Simulation summary

Formula; Space group; Case; Functional; Result
Sr₂Hf₃O₈; C2/m; interstitial lithium; r²SCAN, against HSE06's band edges; "position of the defect's donor level below E_CBM 0.55 eV; deepest defect level measured from the nearest band edge 0.55 eV"
tetragonal scheelite BiVO₄; -; neutral oxygen-site vacancy, O-rich; HSE; formation energy 2.71 eV